{"formula": "Ca2Ir4Ge3As", "sg": "P-4m2", "xc": "DFT-r2SCAN", "energy of formation [eV per atom]": -0.7}
{"formula": "ZrCuAuAl", "sg": "P-6m2", "xc": "DFT-r2SCAN", "energy of formation [eV per atom]": -0.5}
{"formula": "La2Ag4InAl3", "sg": "P-4m2", "xc": "DFT-r2SCAN", "energy of formation [eV per atom]": -0.4}
{"formula": "CeUPo4", "sg": "Imm2", "xc": "r²SCAN+rVV10", "energy of formation [eV per atom]": -1.0}